| Formula | Space group | Case | Method | Remark | Computed E_g [eV] | observed |
|---|---|---|---|---|---|---|
| rhombohedral RbCl₃ | R3̄m | - | evGW@r2SCAN | - | 7.14 | - |
| orthorhombic MnIrZn₄ | Immm | - | GGA-PBEsol | not the ground state | 0.00 | - |
| Ca2HfTiO6 | I4/m | +2.4% uniaxial strain along [100] | vdW-DF2 | - | 2.70 | - |
| monoclinic Ag₂HgSiSe₃Te | Cm | -0.75% isotropic strain within the (010) plane | GGA-PBEsol | doubtful: the gap is so narrow that the bands may be crossed or inverted | 0.05 | - |
| orthorhombic RhAlCu₂ | Pmm2 | - | HSE | - | 0.00 | - |
| monoclinic Co₆NiPd | Pm | Pm ordering, 67% unlike pairs | GGA-PBEsol | - | 0.00 | - |
| C18H10Cl2O2S2 | P21/c | - | M05-2X | - | 4.26 | - |
| trigonal RbLiPbF₆ | P312 | - | evGW@r2SCAN | - | 8.82 | - |
| Au8In | I4/mmm | on the lattice of Pd8In | MS-B86bl | - | 0.00 | - |
| rhombohedral CsLiInBi | R3m | - | DFT-LDA | - | 0.19 | - |
| cubic Cu₃N | Pm3̄m | - | LC-ωPBE | - | 4.90 | optical gap = 1.92 eV (anti-ReO3, UV-vis absorption) |
| orthorhombic ordered PbS₀.₇₅Te₀.₂₅ | Cmmm | - | revM11 | - | 4.54 | - |
| monoclinic Bi₂WO₆ | C2/m | - | vdW-DF-C09 | - | 1.96 | - |
| monoclinic ZrSe₃ | P2₁/m | - | HSE12s | - | 1.13 | optical gap = 1.2 eV (ZrSe3 type, optical absorption) |
| tetragonal BaSnZrTiO₆ | P4mm | - | HSE | - | 2.34 | - |
| tetragonal Ba₂Nb₅O₉ | P4/mmm | +0.75% isotropic strain within the (100) plane | v2-sregTM | - | 0.00 | - |